1. Zr₂AuGe₂ (100) (P4/mbm), 10.2 Å thick film: GGA-PBEsol E_vac − EF 3.58 eV
2. BaZn₂Bi₂ (P-3m1): GGA-PBEsol calculated band gap 0.00 eV
3. SrMg₂Bi₂ (100) (C2/m), 9.8 Å thick film: HISS (remark: doubtful) E_vac − EF 4.19 eV
4. Cd₂Sn₄SeS₅ (Amm2): SevenNet-l3i5 (machine-learned potential) (remark: doubtful: it includes the strain energy of another functional's geometry) mixing energy relative to CdSn₂S₃ and CdSn₂Se₃ in the I4/mmm structure 2.485 meV/atom
5. TlAu₃O₆ (C2/m): SevenNet-0+D3(BJ) (machine-learned potential) formation enthalpy -0.28 eV/atom
6. Ga₈P₃As₄Sb (Pm), substitutional Se impurity at the As site (Se_As) (site 2 of 4), on 1 of 8 sublattice sites: r²SCAN calculated width of the largest electronic gap close to EF 0.400 eV, calculated electronic gap between occupied and empty levels 0.000 eV
7. WInO4 (Cmmm): SevenNet-0 (machine-learned potential) (remark: doubtful: it relaxed to a cell whose proportions differ from the given one's by over 8%) Voigt–Reuss–Hill shear modulus 62.98 GPa, E_VRH 170.1 GPa, Hill-averaged Poisson ratio 0.351, polycrystalline longitudinal elastic wave velocity vl 5.883 km/s, S-wave velocity of the polycrystalline material 2.822 km/s, elastic-constant Debye temperature TD 405.0 K
8. CaCuBi₂ (P4/nmm): optPBE-vdW (remark: doubtful) electronic density of states near the Fermi level (within about 0.4 eV) 0.454 states/eV per atom
9. Sc₂Cu₂Bi (P4/mbm), neutral Cu vacancy (V_Cu), 30 atoms/cell: GAM electronic density of states near the Fermi level (within about 0.4 eV) 0.696 states/eV per atom
10. Ta2TiC3 (P-3m1), Si substituting for C (site 4 of 4), 1 in 24: r²SCAN electronic density of states near the Fermi level (within about 0.4 eV) 0.287 states/eV per atom
11. Sc₄AsSe₄ (I4/m): MACE-MPA-0 (machine-learned potential) elastic modulus C44 33.44 GPa, Hill-averaged Poisson ratio 0.185, polycrystalline longitudinal elastic wave velocity vl 4.850 km/s, S-wave velocity of the polycrystalline material 3.016 km/s, elastic-constant Debye temperature TD 350.7 K
12. MoPd2Si3 (Pmc21), (010) surface, 18.3 Å film: GGA-PBEsol electronic density of states near the Fermi level (within about 0.2 eV) 0.375 states/eV per atom